With optPBE-vdW, we obtain for WCrNi (Imma) (+1% biaxial strain parallel to (010)) a cell volume per atom of 13 Å³/atom.
Calculations on CuNi2InSb (P3m1) with DFT (PBEsol) (remark: without LO-TO splitting) yield a highest Γ-point phonon frequency of 270 cm-1.
Calculations on CdZn3O4 (P-4m2) (-2.25% biaxial strain parallel to (001)) with DFT (r2SCAN) yield a median optical transition energy of 5.207 eV, a strain energy per atom of 3.772 meV atom⁻¹ and an average in-plane stress (tensile positive) of -2.087 GPa.
Calculations on Sr2AlNbO6 (Fm-3m) (+2.25% biaxial strain in the (111) plane) with DFT (r2SCAN) yield a calculated smallest valence-to-conduction band gap at the same k-point of 3.287 eV.
With rev-vdW-DF2, we obtain for Ti5Ag3Ga2 (P3m1) a magnetization M of 0.1 Bohr magnetons per atom.
Calculations on CoPt2Al4 (C2/m) with SevenNet-0 (machine-learned potential) yield a min. optical phonon freq. at Γ (imag. as negative) of 24.37 cm-1.
Calculations on Zr4N5 (I4/m) with DFT (r2SCAN) yield a cell volume per atom of 13 Å³/atom.
Calculations on Co2AgAl3 (P3m1) with DFT-LDA yield a magnetization M of 0.5 Bohr magnetons per atom.
With DFT (PBEsol), we obtain for Be2SnGePAs3 (P1) (at 0.5 GPa) a harmonic average of the effective mass of holes over crystal directions of 0.195 m_e.
Calculations on RuRh8 (I4/mmm) (+2% biaxial strain parallel to (001)) with DFT (r2SCAN) yield a strain perpendicular to the (001) plane of -1.714 %.
Calculations on Mg2SnSiAs4 (I-4) (-2% biaxial strain parallel to (100)) with DFT (r2SCAN) (remark: doubtful) yield a CBM effective mass of 0.20 m_e.
With DFT (r2SCAN), we obtain for MnGe2O5 (P-1) (remark: not the ground state) a magnetization M of 0.6 Bohr magnetons per atom.